Simulation summary

compound & symmetry & functional & formation energy [eV/atom] \\
\hline
HfSeTe & No. 11 & RPA@r2SCAN & -1.2 \\